Task: estimate the RPBE result for Zn diffusion along the Σ11 (113)[1-10] symmetric tilt grain boundary in fcc Ir (remark: the same calculation in r2SCAN missed its lab check).
Answer: E_m of the substitutional Zn–Ir vacancy pair along [1-10] 1.37 eV and E_m of the substitutional Zn–Ir vacancy pair along [33-2] 2.33 eV